HSE06 on r2SCAN geometries run on α-Ga₂O₃ (R-3c) doped with Cl on 4.17% of the O sites (2.6×10²¹ cm⁻³), regularly spaced neutral dopants, constrained to the pristine r2SCAN cell, no SO coupling (remark: not checked against measurements) finished: Ω_cell × rms electron–dopant matrix element Mkk′ for k and k′ 0.86 Å⁻¹ apart at 1.91 eV from the band edge = 3 eV Å³
TASK on r2SCAN geometries run on ZnO:B (P6_3mc, N_B = 5.9×10²⁰ cm⁻³, substitutional on 1.39% of the Zn sublattice), periodically doped with neutral impurities, r2SCAN cell parameters from before doping, excluding SOC (remark: not checked against measurements) finished: Ω_cell × rms electron–dopant matrix element Mkk′ for k and k′ 0.40 Å⁻¹ apart at 0.54 eV from the band edge = 84 eV Å³
r²SCAN run on I-doped wurtzite CdS (P6₃mc) with 6.25% of the S sites replaced by I (1.2×10²¹ cm⁻³), non-SOC calculation, ordered array of charge-neutral dopants, undoped r2SCAN+rVV10 cell parameters (remark: not checked against measurements) finished: Ω_cell × rms electron–dopant matrix element Mkk′ for k and k′ 0.47 Å⁻¹ apart at 0.85 eV from the band edge = 46 eV Å³
HSE06 on r2SCAN+rVV10 geometries run on Se-site-doped 2H-WSe₂ (P63/mmc) with an atomic ratio Cl/(Se + Cl) of 2.08% (6.7×10²⁰ cm⁻³), periodically doped bulk layered solid, neutral dopants, cell held at the pristine r2SCAN+rVV10 size and shape, no spin-orbit interaction (remark: not checked against measurements) finished: Ω_cell × rms electron–dopant matrix element Mkk′ for k and k′ 0.64 Å⁻¹ apart at 0.01 eV from the band edge = 47 eV Å³
r²SCAN run on F-43m InP containing 3.1×10²⁰ cm⁻³ of Sb_P defects (1.56% of P sites), non-SOC calculation, ordered array of charge-neutral dopants, undoped r2SCAN+rVV10 cell parameters (remark: not checked against measurements) finished: Ω_cell × rms electron–dopant matrix element Mkk′ for k and k′ 0.93 Å⁻¹ apart at 0.88 eV from the band edge = 48 eV Å³
TASK on r2SCAN geometries run on R3m InGaZnO₄ with 11.1% of the Ga atoms replaced by Sc (1.4×10²¹ cm⁻³), periodically doped crystal, Ga and Zn segregated by layer, neutral dopants, cell held at the pristine r2SCAN size and shape, no spin-orbit interaction (remark: not checked against measurements) finished: Ω_cell × rms electron–dopant matrix element Mkk′ for k and k′ 0.73 Å⁻¹ apart at 1.51 eV from the band edge = 66 eV Å³
r²SCAN run on Y-doped AlN (P63mc, 2.78% of Al sites substituted, 1.3×10²¹ cm⁻³), regularly spaced neutral dopants, constrained to the pristine r2SCAN cell, no SO coupling (remark: not checked against measurements) finished: Ω_cell × rms electron–dopant matrix element Mkk′ for k and k′ 0.63 Å⁻¹ apart at 0.80 eV from the band edge = 150 eV Å³
HSE06 on r2SCAN geometries run on Ta_Mg-doped MgZnO₂ (Pmc21) at 6.25% site fraction, 1.3×10²¹ Ta/cm³, ordered alloy, periodic array of neutral dopants, at the undoped r2SCAN lattice, site symmetry 1, no spin-orbit coupling (remark: not checked against measurements; another form is close in energy, and other methods may prefer it) finished: Ω_cell × rms electron–dopant matrix element Mkk′ for k and k′ 0.74 Å⁻¹ apart at 1.26 eV from the band edge = 110 eV Å³
r²SCAN run on GaN (P63mc) with Mn on 2.78% of the Ga sites (1.2×10²¹ cm⁻³), periodic array of neutral dopants, at the undoped r2SCAN lattice, site symmetry 3m, no spin-orbit coupling (remark: not checked against measurements) finished: Ω_cell × rms electron–dopant matrix element Mkk′ for k and k′ 0.61 Å⁻¹ apart at 1.21 eV from the band edge = 37 eV Å³
TASK on r2SCAN geometries run on P63mc 4H-SiC with 1.56% substitution of Si by Mn (7.6×10²⁰ cm⁻³), neutral impurity under periodic boundary conditions, cubic-like (k) site surrounded by 4 C, site-symmetry group 3m, cell held at the undoped r2SCAN lattice, without spin-orbit coupling (remark: not checked against measurements; another form is close in energy, and other methods may prefer it) finished: Ω_cell × rms electron–dopant matrix element Mkk′ for k and k′ 1.18 Å⁻¹ apart at 0.00 eV from the band edge = 25 eV Å³
r²SCAN run on O-doped Si₃Ge (P-4m2, 6.25% of Ge sites substituted, 7.5×10²⁰ cm⁻³), ordered alloy, periodic array of neutral dopants, at the undoped r2SCAN lattice, site symmetry mm2, no spin-orbit coupling (remark: not checked against measurements) finished: Ω_cell × rms electron–dopant matrix element Mkk′ for k and k′ 0.57 Å⁻¹ apart at 0.21 eV from the band edge = 8 eV Å³
r²SCAN run on MgZnO2 (Pmc21) with Ce on 3.12% of the Zn sites (6.6×10²⁰ cm⁻³), ordered alloy, periodic array of neutral dopants, at the undoped r2SCAN lattice, no spin-orbit coupling (remark: not checked against measurements; its carriers are neither clearly free nor bound) finished: Ω_cell × rms electron–dopant matrix element Mkk′ for k and k′ 0.56 Å⁻¹ apart at 0.78 eV from the band edge = 70 eV Å³
LAK on r2SCAN geometries run on F-43m GaSb containing 5.5×10²⁰ cm⁻³ of In_Ga defects (3.12% of Ga sites), non-SOC calculation, ordered array of charge-neutral dopants, undoped r2SCAN+rVV10 cell parameters (remark: not checked against measurements) finished: Ω_cell × rms electron–dopant matrix element Mkk′ for k and k′ 0.89 Å⁻¹ apart at 0.14 eV from the band edge = 52 eV Å³
TASK on r2SCAN geometries run on diamond:Sn (Fd-3m host, 0.781% Sn occupancy of the C sites, 1.4×10²¹ dopants per cm³), regularly spaced neutral dopants, constrained to the pristine r2SCAN cell, no SO coupling (remark: not checked against measurements) finished: Ω_cell × rms electron–dopant matrix element Mkk′ for k and k′ 0.88 Å⁻¹ apart at 0.00 eV from the band edge = 12 eV Å³
r²SCAN run on anatase TiO2 (I41/amd) with H on 0.781% of the O sites (4.6×10²⁰ cm⁻³), periodic array of neutral dopants, at the undoped r2SCAN lattice, no spin-orbit coupling (remark: not checked against measurements) finished: Ω_cell × rms electron–dopant matrix element Mkk′ for k and k′ 0.66 Å⁻¹ apart at 0.12 eV from the band edge = 11 eV Å³